First-principles data

HSE06+rVV10 on r2SCAN+rVV10 geometries predicts that one Sr atom on free-standing monolayer h-BN with a four-atom hole (one N and its three neighbours) (remark: not checked against measurements; leaving the opening costs more) has a cross-layer diffusion barrier starting at the landing site of 0.00 eV and a through-sheet diffusion barrier from the deepest site of 0.11 eV.

rev-vdW-DF2//r2SCAN+rVV10 gives the reaction O-[C3H9Si]* + Hf(NMe2)4 → O-Hf(NMe2)3* + [C3H9Si]NMe2 (Hf(NMe2)4 = tetrakis(dimethylamido)hafnium) at a full inhibitor layer of chlorotrimethylsilane (bound by SiMe3Cl + H* → SiC3H9* + HCl; 2.5 per nm²) on non-crystalline HfO₂ with 6.7 surface OH groups per square nanometer (1.19 nm² supercell) (remark: not checked against measurements; one patch of a glass that a learned potential made; other bonds change too) a reaction energy to the adsorbed products, relative to the separated reactants of -0.09 eV and a reaction energy from the separated reactants to the separated products of -0.08 eV.

r2SCAN+rVV10 gives W(NtBu)2(NMe2)2 adsorbed on Ru(0001), with a quarter layer of O in hcp hollows (2×2) (not dissociated, surface concentration 0.57E14 cm-2) a shortest bond from adsorbate W to surface Ru of 2.66 Å, a shortest bond from adsorbate C to surface Ru of 2.50 Å, a shortest bond from adsorbate N to surface Ru of 2.26 Å, a shortest bond from adsorbate W to surface O of 2.02 Å, a largest change in W-N bond length on adsorption of 0.266 Å and a largest change in C-N bond length on adsorption of 0.081 Å.

r2SCAN molecular dynamics gives a recoiling Si atom in SiGe (space group F-43m) (bonded to 4 Ge, 144-atom cell at 0 K, kicked along [1 1 0.17], 28° from pointing at a bonded neighbour, on a line that passes 0.5 Å from the Si atom 3.9 Å ahead, one trajectory after a recoil of 22.6 eV) a PKA displacement magnitude Δr(t = 37.47 fs) of 3.02 Å, a PKA displacement magnitude Δr(t = 55.13 fs) of 4.06 Å, a PKA displacement magnitude Δr(t = 82.22 fs) of 5.35 Å, a PKA displacement magnitude Δr(t = 123.35 fs) of 4.87 Å, a PKA displacement magnitude Δr(t = 187 fs) of 5.04 Å and a PKA displacement magnitude Δr(t = 277.47 fs) of 4.92 Å.